[PBEsol with a finer k-mesh on r2SCAN+rVV10 geometries] a shorted capacitor of polar (Pca21) Hf0.5Zr0.5O2 (111) between Ir(111) electrodes, 6 cation planes thick, ordered alloy, fcc Ir strained to fit the film, abrupt single-domain model, polarization counted from cubic fluorite, with 1/2 H added for each outermost cation at its top interface, polarized toward the top interface (remark: not checked against measurements; includes any change in the interface's reconstruction): energy change from the stoichiometric interface (relative to H2 at 0 K, uncorrected) = -0.39 eV per H added